Computed values

Formula  Space group  Theory  Remark  Volume [Å³/atom]
NiFeSb  F-43m  DFT-PBEsol  not the ground state  15.9